At the WC level, Co2NiAl (space group Fm-3m, cubic) shows a D(E) averaged from about 0.2 eV below to about 0.2 eV above EF of 0.969 states/eV per atom, a mean Fermi speed of 2.157 10⁵ m/s, a degree of spin polarisation around EF of -50.94 % and a maximum atom-resolved spin moment of 0.969 μ_B.
According to MACE-MPA-0 (machine-learned potential), NiCu6Al7 (space group P2/m) (remark: doubtful: it relaxed to a cell whose proportions differ from the given one's by over 8%) has a mean atomic volume of 13.1 Å³/atom.
According to MACE-MPA-0 (machine-learned potential), PtCo2Ge4 (space group R-3m) (remark: without LO-TO splitting) has a highest optical phonon frequency at Γ of 249 cm⁻¹.
At the GGA-PBEsol level, RbCrF3 (space group C2/m) shows a net magnetic moment μ of 0.80 μ_B/atom.